Task: estimate the optB88-vdW result for Br incorporated on the Te sublattice (Br(Te)) in WMo3Se6Te2 (space group Pmm2) (1 in 4) (remark: doubtful: it includes the strain energy of another functional's geometry).
Answer: substitution energy -0.10 eV

Q: What does N12 give for Sb incorporated on the Te sublattice (Sb(Te)) (site 2 of 5) in Pb5Cd2Se2Te5 (space group Cm) (1 in 15) (remark: doubtful: it includes the strain energy of another functional's geometry)?
A: The substitution energy is 1.21 eV.

Task: estimate the DFT-HSE06 result for Fe substituting for Ru in Sc3RuAl2 (space group P4/mmm) (1 in 4).
Answer: substitution energy 2.37 eV

Q: What does MACE-MPA-0 (machine-learned potential) give for Sn incorporated on the Co sublattice (Sn(Co)) (site 1 of 2) in orthorhombic Co2Si (1 in 16)?
A: The substitution energy is 2.17 eV.

Q: What does r2SCAN+rVV10 give for Pb incorporated on the Cu sublattice (Pb(Cu)) in SrYCuSe3 (space group Cmcm) (1 in 6)?
A: The substitution energy is 3.13 eV.

Task: estimate the DFT (LDA) result for Mn substituting for Co in Ca2CoC2N2 (space group C2/c) (1 in 4) (remark: doubtful: it includes the strain energy of another functional's geometry).
Answer: substitution energy -0.58 eV

Task: estimate the DFT-r2SCAN result for vanadium incorporated on the Hf sublattice in Hf2IrNi3Si4 (space group P-4m2) (1 in 8).
Answer: substitution energy 1.89 eV

Task: estimate the DFT-PBEsol result for Sb incorporated on the Pb sublattice (Sb(Pb)) (site 2 of 3) in Pb4SSe3 (space group Imm2) (1 in 16) (remark: doubtful).
Answer: substitution energy 1.08 eV

Task: estimate the r2SCAN+rVV10 result for vanadium incorporated on the Pt sublattice in A15 Nb3Pt (1 in 8).
Answer: substitution energy 1.11 eV

Q: What does DFT-r2SCAN give for Ti incorporated on the Sn sublattice (Ti(Sn)) in L12 Pt3Sn (1 in 8)?
A: The substitution energy is -2.10 eV.

Q: What does MACE-MPA-0+D3(BJ) (machine-learned potential) give for I incorporated on the Se sublattice (I(Se)) in Mg2CuGaSe4 (space group I-42m) (1 in 20)?
A: The substitution energy is 0.60 eV.

Q: What does DFT-PBEsol give for Ag incorporated on the Na sublattice (Ag(Na)) (6-fold site) in Fr2Na3I5 (space group C2/m) (1 in 9)?
A: The substitution energy is 2.50 eV.

Q: What does DFT-r2SCAN give for Cd incorporated on the Al sublattice (Cd(Al)) in Sc3Pt2Al (space group C2/m) (1 in 6)?
A: The substitution energy is 0.50 eV.

Task: estimate the DFT-PBEsol result for S incorporated on the F sublattice (S(F)) (2-fold site) in PdAgF4 (space group C2/c) (1 in 16).
Answer: substitution energy 0.70 eV

Task: estimate the DFT-HSE06 result for Ge incorporated on the Al sublattice (Ge(Al)) (site 4 of 4) in InAl2P3 (space group P3m1) (1 in 16) (remark: doubtful: it includes the strain energy of another functional's geometry).
Answer: substitution energy 2.16 eV

Task: estimate the r2SCAN+SOC result for Pd substituting for Rh in V6RhPt (space group Pm-3) (1 in 4).
Answer: substitution energy 0.89 eV

Task: estimate the DFT-r2SCAN result for Ta incorporated on the vanadium sublattice (Ta(V)) in HfTiV2Ge2 (space group I4mm) (1 in 10).
Answer: substitution energy 0.18 eV

Q: What does DFT-PBEsol give for Nb substituting for Hf (site 1 of 2) in Hf4C2SbAs (space group P-6m2) (1 in 16)?
A: The substitution energy is 0.53 eV.

Q: What does r2SCAN+SOC give for Hf incorporated on the Zr sublattice (Hf(Zr)) in Zr2AuGe2 (space group P4/mbm) (1 in 12) (remark: doubtful: it includes the strain energy of another functional's geometry)?
A: The substitution energy is 0.45 eV.

Q: What does AM05 give for Cd incorporated on the Ga sublattice (Cd(Ga)) in Sc3NiGa2Al3 (space group P31m) (1 in 6) (remark: doubtful: it includes the strain energy of another functional's geometry)?
A: The substitution energy is 1.30 eV.

Task: estimate the DFT-r2SCAN result for Br incorporated on the S sublattice (Br(S)) (site 1 of 3) in Cu2CdSnS4 (space group Pmn21) (1 in 16).
Answer: substitution energy 0.65 eV

Q: What does r2SCAN+SOC give for Y incorporated on the Ba sublattice (Y(Ba)) (next to 5 Ba and 4 Ga) in Ba4AuGa (space group P4/mmm) (1 in 16)?
A: The substitution energy is 0.11 eV.

Task: estimate the DFT-r2SCAN result for Fe substituting for Zn (site 4 of 4) in HgZn2Se3 (space group P3m1) (1 in 12) (remark: doubtful: the run may have ended in a false, metastable or unconverged electronic or spin state).
Answer: substitution energy 1.30 eV

Task: estimate the DFT-HSE06 result for Zr substituting for Y in KYSiS4 (space group P21) (1 in 4).
Answer: substitution energy 2.22 eV

Task: estimate the optB88-vdW result for Ge incorporated on the Si sublattice (Ge(Si)) (site 6 of 8) in Mo2Co2Ni3Si8 (space group R3m) (1 in 24) (remark: doubtful: it includes the strain energy of another functional's geometry).
Answer: substitution energy 0.29 eV

Q: What does DFT-PBEsol give for Ga substituting for In (site 2 of 3) in Pt3In2 (space group P63/mmc) (1 in 16)?
A: The substitution energy is -0.14 eV.

Task: estimate the PET-MAD-S 1.6 (machine-learned potential) result for Br incorporated on the Se sublattice (Br(Se)) in Hg2SeTe (space group P-4m2) (1 in 8).
Answer: substitution energy -0.64 eV

Q: What does DFT-HSE06 give for Al incorporated on the Mg sublattice (Al(Mg)) (site 1 of 3) in SrMg6Ga2 (space group P4/mmm) (1 in 24) (remark: doubtful: it includes the strain energy of another functional's geometry)?
A: The substitution energy is 0.03 eV.

Q: What does DFT-HSE06 give for As incorporated on the Te sublattice (As(Te)) (site 2 of 4) in Cd4ZnSTe4 (space group Cm) (1 in 12)?
A: The substitution energy is 1.91 eV.

Task: estimate the DFT-r2SCAN result for Zr incorporated on the Hf sublattice (Zr(Hf)) in Hf2Zn (space group I4/mmm) (1 in 18).
Answer: substitution energy 0.01 eV

Q: What does PET-OMat-S (machine-learned potential) give for Au incorporated on the Pt sublattice (Au(Pt)) in Mg2PtPd (space group Cmmm) (1 in 8)?
A: The substitution energy is 0.66 eV.

Task: estimate the DFT-PBEsol result for Zn incorporated on the Au sublattice (Zn(Au)) (site 4 of 4) in Ba2Au5As3 (space group C222) (1 in 15).
Answer: substitution energy -0.02 eV